Computed values

Cr4CN3 [Pm-3m] / MACE-MPA-0 (machine-learned potential) (remark: not the ground state) / cell volume per atom: 8 Å^3/atom
tetragonal HfO2, (001) plane strained biaxially by -0.75% / DFT (PBE) / a: 3.562 Å / length of lattice vector c: 5.246 Å / density: 10.51 g/cm³ / mean nearest-neighbour distance: 2.056 Å / smallest first-neighbour distance of oxygen: 2.056 Å / longest O–X distance (X = first-shell neighbor): 2.056 Å [experiment: unstrained HfO2 (tetragonal, P42/nmc): density = 10 g/cm³ (high-temperature form)]
PtNi2Al3 [Fmm2], under uniaxial strain of -2.4% in the [100] direction / r2SCAN meta-GGA / a: 4.625 Å / unit cell dimension b: 8.339 Å / length of lattice vector c: 8.211 Å / density: 8.252 g/cm³ / mean nearest-neighbour distance: 2.399 Å / smallest first-neighbour distance of aluminum: 2.418 Å
Hf4VC5 [R-3m] / SCAN / average DOS within approximately ±0.2 eV of the Fermi level: 0.256 states/eV per atom
cubic perovskite CsCdF3 [Pm-3m] / DFT (PBE) / enthalpy of formation: -2.5 eV/atom
InGaAlP3 [P3m1], -3% biaxial strain in the (0001) plane / DFT (PBE) / elastic strain energy: 21.18 meV/atom / average in-plane stress (tensile positive): -5.201 GPa
MgZnSe2 [P3m1], P3m1 ordering, 25% unlike pairs / DFT-LDA / density: 4.375 g/cm³ / mean nearest-neighbour distance: 2.458 Å / a: 4.037 Å / length of lattice vector c: 26.64 Å
SnGe5Se2Te4 [Cm], under uniaxial strain of +1% in the [001] direction / DFT-LDA / cell volume per atom: 26 Å^3/atom
BaSrRuPbO6 [I-4] / r2SCAN meta-GGA / magnetic moment: 0.2 Bohr magnetons per atom
ScCu2InO4 [C2/m] / WC (remark: doubtful: it includes the strain energy of another functional's geometry) / enthalpy of formation: -1.8 eV/atom
SnP [Fm-3m], lattice fixed to that of SnAs / DFT (PBEsol) / mean nearest-neighbour distance: 2.858 Å / mean bond length between the P site and its 6 nearest neighbours: 2.858 Å
Ga3AlN4 [P3m1] / r2SCAN meta-GGA / electron effective mass: 0.22 m₀
TiVSe2Te2, 2D form / DFT (PBE) / average DOS within approximately ±0.2 eV of the Fermi level: 0.529 states/eV per atom / spin polarisation near the Fermi level: 41.25 % / maximum site-projected spin moment: 1.161 μB
Au3AgSn4 [R3], (0001) plane strained biaxially by -0.5% / DFT (PBE) / average DOS within approximately ±0.2 eV of the Fermi level: 0.454 states/eV per atom / elastic strain energy: 0.312 meV/atom / average in-plane stress (tensile positive): -0.317 GPa
In4GaYN6 [Cm] / DFT (PBEsol) / enthalpy of formation: -0.4 eV/atom
DyCoTl [Pnma] / DFT (PBE) / enthalpy of formation: -0.1 eV/atom
SiGe [I-4m2] / DFT-LDA / cell volume per atom: 16 Å^3/atom
Pt2Cu3 [R-3m] / PET-OMat-S (machine-learned potential) / isotropic shear modulus μ (Hill approximation): 68.12 GPa / isotropic Young's modulus in the Voigt–Reuss–Hill (VRH) scheme: 181.5 GPa / C11: 317.4 GPa / C12: 124.6 GPa / C13: 123.4 GPa / C33: 257.1 GPa
ScZrPt4 [F-43m] / PET-OMat-S (machine-learned potential) / enthalpy of formation: -0.9 eV/atom
orthorhombic GeSe / LDA (VWN) (remark: doubtful: it includes the strain energy of another functional's geometry) / ΔE (vs. R3m phase): 26.93 meV/atom
ScLi2 [I4/mmm], lattice fixed to that of ScAg2 / DFT (PBEsol) / lowest zone-centre optic mode frequency (negative when imaginary): 284.9 1/cm
SrCuSnO4 [I4mm] / DFT (PBEsol) (remark: doubtful) / average DOS within approximately ±0.2 eV of the Fermi level: 0.129 states/eV per atom
CdI2-type PtSe2 / PBE+D3(BJ) / a: 3.772 Å / length of lattice vector c: 4.818 Å / density: 9.877 g/cm³ / mean nearest-neighbour distance: 2.526 Å / smallest first-neighbour distance of platinum: 2.526 Å / longest Pt–X distance (X = first-shell neighbor): 2.526 Å [experiment: a = 3.72, c = 5.06 Å (CdI2 type (C6)), density = 9.53 g/cm³]
Pb2TiSnO6 [P4/mmm] / r2SCANh / computed smallest direct gap: 2.884 eV